Simulation summary

LDA run on CdBaAsF(100) slab (space group P4/nmm, no. 129), 13.1 Å thick layer (remark: doubtful: it includes the strain energy of another functional's geometry) finished: surface energy per unit area = 0.76 J/m²
r2SCAN run on PtFeHf2Sb2(110) slab (space group I-42d, no. 122), 4.4 Å thick layer finished: surface energy per unit area = 1.68 J/m²
r2SCAN+SOC run on GaZnIr2(110) slab (space group P4/mmm, no. 123), 10.6 Å thick layer finished: surface energy per unit area = 1.95 J/m²
LDA run on Ag4TeO5(100) slab (space group I4/m, no. 87), 12.4 Å thick layer (remark: doubtful: it includes the strain energy of another functional's geometry) finished: surface energy per unit area = 1.15 J/m²
MEAM (force field) run on CoTi2(100) slab (space group I4/mcm, no. 140), 8.7 Å thick layer finished: surface energy per unit area = 2.39 J/m²
MACE-MPA-0 (machine-learned potential) run on ZrHf3CN2(11-20) slab (space group R3m, no. 160), 6.4 Å thick layer finished: surface energy per unit area = 2.19 J/m²
r2SCAN run on Ga2RhSr6(10-10) slab (space group P-62m, no. 189), 7.6 Å thick layer finished: surface energy per unit area = 0.52 J/m²
HSEsol run on La2PdNiCu (space group P21/m), (010) surface, 6.2 Å film (remark: doubtful: it includes the strain energy of another functional's geometry) finished: surface energy per unit area = 1.15 J/m²
PET-OMAD-S+D3(BJ) (machine-learned potential) run on Cu2TlCsCl4(010) slab (space group I222, no. 23), 11.9 Å thick layer finished: surface energy per unit area = 0.22 J/m²
MACE-MPA-0 (machine-learned potential) run on Sc3C(11-20) slab (space group R-3m, no. 166), 6.5 Å thick layer finished: surface energy per unit area = 1.28 J/m²
PET-OMat-S (machine-learned potential) run on Ca2SrBa3(110) slab (space group P4/mmm, no. 123), 13.2 Å thick layer finished: surface energy per unit area = 0.24 J/m²
PET-OMat-S (machine-learned potential) run on Ti2Co2Pd (space group P4/mbm), (100) surface, 6.7 Å film finished: surface energy per unit area = 1.97 J/m²
MACE-MPA-0 (machine-learned potential) run on FeNb2Ta3(100) slab (space group Cmmm, no. 65), 9.0 Å thick layer finished: surface energy per unit area = 2.14 J/m²
SG4 run on RhScAs(001) slab (space group Pnma, no. 62), 7.5 Å thick layer (remark: doubtful: it includes the strain energy of another functional's geometry) finished: surface energy per unit area = 1.92 J/m²
r2SCAN+SOC run on Ga4Rh5Ti(110) slab (space group P4/mmm, no. 123), 4.2 Å thick layer (remark: doubtful: it includes the strain energy of another functional's geometry) finished: surface energy per unit area = 1.70 J/m²
BEEF-vdW run on Ta2ZrN(100) slab (space group P4/nmm, no. 129), 9.9 Å thick layer (remark: doubtful: it includes the strain energy of another functional's geometry) finished: surface energy per unit area = 2.56 J/m²
HSEsol run on Al3AsSb2 (space group P63mc), (10-10) surface, 11.0 Å film (remark: doubtful: it includes the strain energy of another functional's geometry) finished: surface energy per unit area = 0.59 J/m²
r2SCAN+D3(BJ) run on NbYSi(100) slab (space group P4/nmm, no. 129), 7.9 Å thick layer finished: surface energy per unit area = 2.12 J/m²
PBEsol run on ZnTiZr4(010) slab (space group Cmmm, no. 65), 12.9 Å thick layer finished: surface energy per unit area = 1.75 J/m²
r2SCAN run on SnPb4SSe4(010) slab (space group C2/m, no. 12), 6.4 Å thick layer finished: surface energy per unit area = 0.55 J/m²
r2SCAN+rVV10 run on CoCaF4(001) slab (space group I4_1/a, no. 88), 5.5 Å thick layer finished: surface energy per unit area = 0.76 J/m²
PBEsol run on TaAsTe(100) slab (space group Immm, no. 71), 5.4 Å thick layer finished: surface energy per unit area = 1.17 J/m²
PBEsol run on Rh2IrTi3(101) slab (space group P4/mmm, no. 123), 8.4 Å thick layer finished: surface energy per unit area = 2.48 J/m²
PET-OMat-S (machine-learned potential) run on CuNi3(100) slab (space group Imm2, no. 44), 6.1 Å thick layer finished: surface energy per unit area = 2.24 J/m²